DFT results

crystal & system & functional & remark & result \\
\hline
Ruddlesden-Popper Sr3Ti2O7 & (001) film at +2% biaxial strain, space group Cmc21 & DFT (LDA) & not checked against measurements; functionals give different space groups & total-energy difference (strained minus stress-free cell) 113.3 meV per formula unit; mean in-plane stress σ_∥ (tension positive) 5.3 GPa \\
perovskite SrHfO3 & (001) film at 0% biaxial strain, space group Pnma & r2SCAN+rVV10 & not checked against measurements & total-energy difference (strained minus stress-free cell) 0.1 meV per formula unit; mean in-plane stress σ_∥ (tension positive) 0.1 GPa \\
rutile TiO2 with 1 Mg for Ti and 1 O vacancy in 8 formula units & lowest arrangement found, (110) film clamped to the lattice of RuO2, space group P1 & DFT (LDA) & not checked against measurements; for one orientation of the dopants & total-energy difference (strained minus stress-free cell) 60.4 meV per formula unit; mean in-plane stress σ_∥ (tension positive) 1.0 GPa; in-plane strain imposed via the basal lattice parameter (positive = tensile) -2.95 %; ε_in-plane imposed through lattice constant c (tensile strain positive) 4.24 % \\
SrTiO3 (perovskite) & (001) film clamped to the lattice of SrMoO3, space group Ima2 & DFT (LDA) & not checked against measurements & total-energy difference (strained minus stress-free cell) 28.0 meV per formula unit; mean in-plane stress σ_∥ (tension positive) 4.3 GPa; externally imposed biaxial lattice strain (tension taken as positive) 1.70 % \\
BaZrO3 (perovskite) & (110) film at +2% biaxial strain, space group Ibam & DFT (PBEsol) & not checked against measurements & total-energy difference (strained minus stress-free cell) 51.0 meV per formula unit; mean in-plane stress σ_∥ (tension positive) 5.7 GPa \\
rutile-structured TiO2 with 2 scandium substituted for titanium and 1 missing oxygen atom per 8 formula units & lowest-energy configuration found, (101) film coherently strained to MoO2, space group P1 & DFT (PBEsol) & not checked against measurements & total-energy difference (strained minus stress-free cell) 30.5 meV per formula unit; mean in-plane stress σ_∥ (tension positive) 5.3 GPa; in-plane strain imposed via the basal lattice parameter (positive = tensile) 4.28 %; ε_in-plane imposed through lattice constant c (tensile strain positive) -8.86 % \\
perovskite SrZrO3 & (111) film at -2% biaxial strain, space group P21/c & r2SCAN+rVV10 & not checked against measurements & total-energy difference (strained minus stress-free cell) 49.5 meV per formula unit; mean in-plane stress σ_∥ (tension positive) -6.2 GPa \\
RP-type layered perovskite Ca3Ti2O7 & (001) film at +2% biaxial strain, space group Cmc21 & DFT (PBEsol) & not checked against measurements & total-energy difference (strained minus stress-free cell) 75.5 meV per formula unit; mean in-plane stress σ_∥ (tension positive) 3.8 GPa \\
Be-doped rock-salt MgO (4 Be replacing Mg in 16 formula units) & (001)-oriented film epitaxially constrained to the TiN lattice, one special quasirandom structure, space group P1 & r2SCAN+rVV10 & not checked against measurements & total-energy difference (strained minus stress-free cell) 7.8 meV per formula unit; mean in-plane stress σ_∥ (tension positive) 4.1 GPa; externally imposed biaxial lattice strain (tension taken as positive) 1.64 % \\
rutile TiO2 with 2 Al for Ti and 1 O vacancy in 8 formula units & lowest arrangement found, (100) film clamped to the lattice of RuO2, space group P1 & DFT (PBEsol) & not checked against measurements; functionals give different space groups & total-energy difference (strained minus stress-free cell) 61.8 meV per formula unit; mean in-plane stress σ_∥ (tension positive) 5.9 GPa; in-plane strain imposed via the basal lattice parameter (positive = tensile) -1.80 %; ε_in-plane imposed through lattice constant c (tensile strain positive) 4.96 % \\
Ca-substituted perovskite SrTiO3 (4 Ca on Sr sites per 8 formula units) & one quasi-random cell, (001) film at -1% biaxial strain, space group Pm & DFT (PBEsol) & not checked against measurements; the perovskite cell's tilts and polarity may come from its cation order; for one orientation of the dopants & total-energy difference (strained minus stress-free cell) 15.6 meV per formula unit \\
RP-type layered perovskite Sr4Ti3O10 & (001) film at 0% biaxial strain, space group Cmce & r2SCAN+rVV10 & not checked against measurements; its symmetry isn't settled & total-energy difference (strained minus stress-free cell) 0.0 meV per formula unit; mean in-plane stress σ_∥ (tension positive) 0.0 GPa \\
rutile-type TiO2 & (100) film strained 50% of the way to the lattice of WO2, space group Pnnm & DFT (LDA) & not checked against measurements & total-energy difference (strained minus stress-free cell) 39.7 meV per formula unit; mean in-plane stress σ_∥ (tension positive) -3.9 GPa; in-plane strain imposed via the basal lattice parameter (positive = tensile) 3.38 %; ε_in-plane imposed through lattice constant c (tensile strain positive) -2.81 % \\
rutile-type TiO2 & P42/mnm film, (001) orientation, epitaxially clamped to RhO2 & r2SCAN+rVV10 & not checked against measurements & total-energy difference (strained minus stress-free cell) 47.3 meV per formula unit; mean in-plane stress σ_∥ (tension positive) -10.4 GPa; externally imposed biaxial lattice strain (tension taken as positive) -2.44 % \\
rutile TiO2 with 1 Zr for Ti in 8 formula units & (110) film at +2% biaxial strain, space group Cm & DFT (LDA) & not checked against measurements; for one orientation of the dopants; its symmetry isn't settled & total-energy difference (strained minus stress-free cell) 32.4 meV per formula unit; mean in-plane stress σ_∥ (tension positive) 7.6 GPa \\
SrTiO3 (perovskite) & C2/m film, (111) orientation, epitaxially clamped to LaNiO3 & DFT (PBEsol) & not checked against measurements & total-energy difference (strained minus stress-free cell) 78.5 meV per formula unit; mean in-plane stress σ_∥ (tension positive) -9.2 GPa; externally imposed biaxial lattice strain (tension taken as positive) -2.50 % \\
LaAlO3 (perovskite) & Imma-symmetry film with +2% equibiaxial strain in the (001) plane & DFT (PBEsol) & not checked against measurements & total-energy difference (strained minus stress-free cell) 41.5 meV per formula unit; mean in-plane stress σ_∥ (tension positive) 6.3 GPa \\
Be-doped rock-salt MgO (4 Be replacing Mg in 16 formula units) & (001)-oriented film epitaxially constrained to the NbN lattice, one special quasirandom structure, space group P1 & DFT (PBEsol) & not checked against measurements; the rock-salt cell is far from its ideal form & total-energy difference (strained minus stress-free cell) 47.3 meV per formula unit; mean in-plane stress σ_∥ (tension positive) 2.1 GPa; externally imposed biaxial lattice strain (tension taken as positive) 4.94 % \\
anatase-phase TiO2 & I41/amd film, (001) orientation, epitaxially clamped to LaNiO3 & r2SCAN+rVV10 & not checked against measurements & total-energy difference (strained minus stress-free cell) 4.4 meV per formula unit; mean in-plane stress σ_∥ (tension positive) 2.6 GPa; externally imposed biaxial lattice strain (tension taken as positive) 0.82 % \\
rutile TiO2 with 2 Al for Ti and 1 O vacancy in 16 formula units & lowest arrangement found, (110) film at +1% biaxial strain, space group Cm & DFT (LDA) & not checked against measurements; the rutile cell can't hold a distortion that may lower it; for one orientation of the dopants & total-energy difference (strained minus stress-free cell) 10.0 meV per formula unit; mean in-plane stress σ_∥ (tension positive) 5.0 GPa \\
rutile-structured TiO2 with 2 yttrium substituted for titanium and 1 missing oxygen atom per 8 formula units & lowest-energy configuration found, (101) film coherently strained to IrO2, space group P1 & DFT (LDA) & not checked against measurements; the rutile cell is partly reconstructed & total-energy difference (strained minus stress-free cell) 67.9 meV per formula unit; mean in-plane stress σ_∥ (tension positive) -1.7 GPa; in-plane strain imposed via the basal lattice parameter (positive = tensile) -5.45 %; ε_in-plane imposed through lattice constant c (tensile strain positive) 1.28 % \\
SrSnO3 (perovskite) & (111) thin film at a biaxial misfit strain of 0%, Pnma symmetry & DFT (LDA) & not checked against measurements & total-energy difference (strained minus stress-free cell) 0.1 meV per formula unit; mean in-plane stress σ_∥ (tension positive) 0.3 GPa \\
rutile-structured TiO2 with 2 aluminum substituted for titanium and 1 missing oxygen atom per 8 formula units & lowest arrangement found, (101) film strained 50% of the way to the lattice of SnO2, space group P1 & DFT (PBEsol) & not checked against measurements & total-energy difference (strained minus stress-free cell) 41.5 meV per formula unit; mean in-plane stress σ_∥ (tension positive) 7.3 GPa; in-plane strain imposed via the basal lattice parameter (positive = tensile) 2.43 %; ε_in-plane imposed through lattice constant c (tensile strain positive) 4.48 % \\
Ba-substituted perovskite SrTiO3 (1 Ba on Sr sites per 4 formula units) & (001) film clamped to the lattice of SrMoO3, space group Pm & DFT (LDA) & not checked against measurements; for one orientation of the dopants & total-energy difference (strained minus stress-free cell) 10.3 meV per formula unit; mean in-plane stress σ_∥ (tension positive) 2.7 GPa; externally imposed biaxial lattice strain (tension taken as positive) 1.03 % \\